rhombohedral thallium(I) oxide (R-3m), (0001) face / r2SCAN+rVV10 / IP: 5.05 eV
cubic Ba3BiN (Pm-3m), (110) face / r2SCAN+rVV10 / IP: 1.63 eV
alpha-TiNBr (Pmmn), (001) surface / r2SCAN+rVV10 / IP: 6.57 eV
perovskite strontium hafnium sulfide (Pnma), (100) face / r2SCAN+rVV10 / IP: 6.35 eV